Relaxed structures from a DFT study of an ordered monolayer of the carboxylic acid C12H22O2 (R-COOH → RCOO* + H*, R = undec-10-enyl, H* on a surface anion) on bare wurtzite ZnO(10-10)

They can include metastable forms, forms that only their symmetry keeps from distorting, and reference structures, such as a clean host or a free molecule. Many lattices were held, and may come from another functional. Learned potentials proposed many of the starting structures, and made any amorphous part.

A slab (24 C, 44 H, 28 O and 24 Zn atoms), relaxed in rev-vdW-DF2 with the first 24 atoms held:
120
Lattice="9.677 0 0 0 5.1962 0 0 0 42" pbc="T T F"
O 1.611 1.972 1
O 4.837 1.972 1
O 8.062 1.972 1
Zn 1.607 0.163 1.344
Zn 4.833 0.163 1.344
Zn 8.059 0.163 1.344
Zn 3.224 2.578 1.815
Zn 6.45 2.578 1.815
Zn 9.676 2.578 1.815
O 3.22 4.541 1.964
O 6.446 4.541 1.964
O 9.671 4.541 1.964
O 0.003 1.941 3.765
O 3.228 1.941 3.765
O 6.454 1.941 3.765
Zn -0.001 5.179 3.878
Zn 3.225 5.179 3.878
Zn 6.45 5.179 3.878
Zn 1.616 2.556 4.675
Zn 4.841 2.556 4.675
Zn 8.067 2.556 4.675
O 1.612 4.53 4.758
O 4.838 4.53 4.758
O 8.064 4.53 4.758
O 4.826 1.941 6.583
O 1.623 1.954 6.615
O 8.084 1.951 6.598
Zn 1.609 5.167 6.65
Zn 4.832 5.161 6.64
Zn 8.082 5.163 6.649
Zn 3.244 2.524 7.611
Zn 6.447 2.542 7.561
Zn 0.006 2.559 7.607
O 3.223 4.52 7.617
O 6.445 4.53 7.555
O 0.017 4.551 7.628
O 6.408 1.924 9.424
Zn 6.537 5.151 9.432
O 3.27 1.922 9.525
O 0.006 1.964 9.517
Zn 3.241 5.153 9.457
Zn 9.561 5.181 9.523
Zn 8.006 2.606 10.427
O 4.852 4.425 10.406
O 8.033 4.518 10.438
Zn 1.623 2.495 10.505
O 1.603 4.513 10.454
Zn 4.867 2.429 10.639
H 4.954 4.901 11.276
H 1.636 4.958 11.34
O 5.576 1.137 12.069
O 1.733 1.466 12.204
O 7.714 1.85 12.261
C 6.779 1.043 12.54
O 3.423 2.911 12.504
C 2.727 1.94 12.906
H 6.771 4.167 12.972
H 9.152 4.829 13.214
C 7.032 5.101 13.504
H 3.231 0.174 13.926
C 8.454 5.026 14.048
C 2.998 1.222 14.207
H 6.296 5.19 14.324
H 5.007 1.964 14.44
H 8.741 0.817 14.453
H 8.425 2.963 14.712
H 2.045 1.163 14.764
C 4.118 1.794 15.07
H 1.094 3.8 15.066
C 8.608 3.967 15.14
H 3.83 2.788 15.457
C 0.303 4.017 15.812
H 4.611 5.027 15.816
H 7.829 4.124 15.913
C 4.463 0.851 16.225
H 0.486 5.055 16.153
H 6.557 1.398 16.309
H 0.468 2.029 16.674
H 3.6 0.77 16.915
C 5.711 1.248 17.01
C 0.456 3.083 17.013
H 2.602 3.35 17.169
H 5.551 2.226 17.504
H 6.24 4.422 17.56
H 9.245 3.181 17.667
C 1.714 3.382 17.829
C 6.104 0.206 18.058
H 8.212 0.704 18.127
H 1.654 4.425 18.201
H 2.057 1.407 18.649
H 5.267 0.07 18.771
C 7.37 0.565 18.834
C 1.938 2.446 19.015
H 4.04 2.954 19.198
H 7.218 1.543 19.33
H 8.013 3.767 19.405
H 1.037 2.44 19.659
C 3.155 2.84 19.853
C 7.749 4.725 19.893
H 0.154 0.068 20.198
H 2.972 3.835 20.303
H 3.79 0.87 20.535
H 6.864 4.503 20.52
C 8.898 5.188 20.788
C 3.48 1.839 20.969
H 8.677 1.016 21.146
H 2.551 1.633 21.539
H 9.44 3.272 21.68
H 5.85 0.675 21.856
C 4.535 2.338 21.91
C 9.135 4.284 22.006
C 5.64 1.671 22.258
H 4.356 3.333 22.339
H 8.169 4.167 22.538
H 6.366 2.085 22.961
H 1.81 3.201 23.031
C 0.476 4.846 22.951
H 0.273 0.666 23.317
C 1.58 4.217 23.364
H 2.284 4.682 24.057

A slab (12 C, 22 H, 18 O and 16 Zn atoms), relaxed in rev-vdW-DF2 with the first 16 atoms held:
68
Lattice="-3.2257 5.1962 0 -3.2257 -5.1962 0 0 0 42" pbc="T T F"
O -4.84 1.972 1
O -1.615 1.972 1
Zn -4.844 0.163 1.344
Zn -1.618 0.163 1.344
Zn -3.227 -2.618 1.815
Zn -3.227 2.578 1.815
O -3.231 -0.655 1.964
O -3.231 4.541 1.964
O -3.223 -3.255 3.765
O -3.223 1.941 3.765
Zn -3.227 -0.017 3.878
Zn -3.227 5.179 3.878
Zn -4.836 2.556 4.675
Zn -1.61 2.556 4.675
O -4.839 -0.666 4.758
O -1.613 -0.666 4.758
Zn -4.846 -0.038 6.648
O -4.825 1.945 6.598
O -1.622 1.951 6.595
Zn -1.612 -0.031 6.652
Zn -3.225 -2.626 7.541
O -3.224 -0.634 7.617
Zn -3.22 2.524 7.619
O -3.234 4.511 7.591
O -3.222 -3.275 9.4
Zn -6.361 -0.057 9.463
Zn -3.341 -0.04 9.513
O -3.219 1.948 9.561
O -1.621 -0.672 10.399
Zn -4.878 2.512 10.427
Zn -4.774 -2.611 10.495
O -4.863 -0.7 10.484
H -1.587 -0.216 11.279
O -1.1 1.395 12.102
O -2.176 -3.111 12.29
C -3.137 -3.889 12.596
H -4.132 -0.314 12.96
H -3.379 4.487 13.236
C -6.113 0.209 13.609
C -4.635 -0.035 13.904
H -4.17 0.91 14.235
H -2.369 -1.583 14.389
H -3.443 -4.718 14.529
H -4.817 -2.081 14.608
C -4.403 -1.115 14.961
C -2.92 -1.28 15.299
H -2.51 -0.292 15.591
H -3.841 2.47 15.819
H -4.964 -0.861 15.882
H -3.074 -3.267 16.155
C -2.647 -2.28 16.421
C -4.386 2.755 16.739
H -3.972 3.735 17.048
H -3.184 -1.962 17.337
H -2.065 1.214 17.317
H -4.509 0.741 17.539
C -4.109 1.729 17.838
C -2.626 1.605 18.187
H -2.214 2.613 18.384
H -4.674 2.012 18.747
H -2.723 -0.314 19.221
C -2.364 0.714 19.41
C -0.92 0.688 19.809
H -3.672 -3.524 19.935
H -3.851 3.787 19.905
C -3.415 4.785 20.013
H -5.589 -0.358 20.305
H -2.965 1.107 20.255

A slab (12 C, 22 H, 18 O and 16 Zn atoms), relaxed in rev-vdW-DF2 with the first 16 atoms held:
68
Lattice="6.4513 0 0 0 5.1962 0 0 0 42" pbc="T T F"
O 1.611 1.972 1
O 4.837 1.972 1
Zn 1.607 0.163 1.344
Zn 4.833 0.163 1.344
Zn 3.224 2.578 1.815
Zn 6.45 2.578 1.815
O 3.22 4.541 1.964
O 6.446 4.541 1.964
O 0.003 1.941 3.765
O 3.228 1.941 3.765
Zn 3.225 5.179 3.878
Zn 6.45 5.179 3.878
Zn 1.616 2.556 4.675
Zn 4.841 2.556 4.675
O 1.612 4.53 4.758
O 4.838 4.53 4.758
O 1.643 1.949 6.592
O 4.81 1.943 6.6
Zn 1.633 5.165 6.648
Zn 4.823 5.153 6.653
Zn 0.003 2.544 7.521
Zn 3.223 2.544 7.637
O 0.012 4.529 7.566
O 3.218 4.537 7.644
O 0.009 1.914 9.389
Zn 6.367 5.138 9.443
Zn 3.327 5.15 9.539
O 3.21 1.941 9.57
Zn 4.893 2.599 10.436
Zn 1.55 2.459 10.485
O 1.611 4.469 10.46
O 4.872 4.513 10.451
H 1.558 4.936 11.329
O 1.116 1.437 12.16
O 5.353 1.941 12.277
C 6.378 1.313 12.666
H 4.657 4.338 13.001
C 6.235 0.354 13.828
H 0.588 4.796 13.759
C 4.862 4.883 13.937
H 4.083 0.463 14.025
H 3.353 2.537 14.338
H 6.45 0.936 14.746
H 5.64 3.214 15.071
C 4.801 3.936 15.132
C 3.492 3.157 15.244
H 2.639 3.864 15.266
H 2.135 0.747 15.742
H 4.965 4.507 16.067
H 4.336 1.614 16.506
H 1.296 2.083 16.54
C 3.45 2.281 16.497
C 2.189 1.429 16.611
H 0.888 4.21 17.123
H 3.548 2.922 17.393
H 6.414 0.342 17.828
C 2.113 0.614 17.903
C 0.871 4.923 17.969
H 3.02 5.182 17.999
H 6.02 2.467 18.466
H 2.123 1.299 18.772
C 6.027 3.205 19.28
C 0.743 4.146 19.287
H 1.679 3.574 19.445
H 4.19 2.497 20.072
C 5.011 3.214 20.147
H 0.655 4.852 20.133
H 4.967 3.935 20.969

A slab (12 C, 22 H, 18 O and 16 Zn atoms), relaxed in rev-vdW-DF2 with the first 16 atoms held:
68
Lattice="-3.2257 5.1962 0 -3.2257 -5.1962 0 0 0 42" pbc="T T F"
O -4.84 1.972 1
O -1.615 1.972 1
Zn -4.844 0.163 1.344
Zn -1.618 0.163 1.344
Zn -3.227 -2.618 1.815
Zn -3.227 2.578 1.815
O -3.231 -0.655 1.964
O -3.231 4.541 1.964
O -3.223 -3.255 3.765
O -3.223 1.941 3.765
Zn -3.227 -0.017 3.878
Zn -3.227 5.179 3.878
Zn -4.836 2.556 4.675
Zn -1.61 2.556 4.675
O -4.839 -0.666 4.758
O -1.613 -0.666 4.758
Zn -4.834 -0.037 6.647
O -4.854 1.948 6.598
O -1.606 1.952 6.595
Zn -1.618 -0.03 6.652
Zn -3.228 2.573 7.543
Zn -3.234 -2.67 7.617
O -3.221 -0.683 7.591
O -3.23 4.564 7.616
O -3.235 1.924 9.402
Zn -3.325 -0.055 9.463
Zn -6.344 -0.036 9.512
O -3.241 -3.245 9.561
O -1.613 -0.669 10.397
Zn -4.807 2.515 10.424
O -4.823 -0.695 10.485
Zn -1.684 2.589 10.5
H -1.645 -0.217 11.278
O -2.131 1.393 12.102
O -4.269 2.113 12.29
C -3.323 1.315 12.589
H -5.61 -0.232 12.96
H -3.159 -0.727 13.159
C -3.598 0.199 13.576
C -5.077 0.004 13.899
H -5.499 0.958 14.264
H -4.148 3.692 14.384
H -4.936 -2.06 14.549
H -3.009 0.41 14.489
C -5.322 -1.094 14.932
C -3.576 3.959 15.293
H -0.736 -0.251 15.623
H -2.671 -2.683 15.851
H -4.742 -0.877 15.851
H -3.452 1.94 16.073
C -3.842 2.928 16.39
C -2.094 -2.403 16.754
H -2.484 -1.415 17.067
H -1.187 1.406 17.305
H -3.264 3.199 17.294
H -5.193 0.784 17.545
C -2.356 -3.423 17.863
C -3.835 -3.562 18.221
H -4.22 -2.594 18.594
H -2.959 0.157 18.637
H -5.006 2.053 18.765
H -0.443 -0.406 18.896
C -0.88 0.543 19.267
C -2.342 0.34 19.528
H -3.584 -4.414 20.211
C -2.937 0.38 20.722
H -4.014 0.228 20.83
H -2.369 0.567 21.638
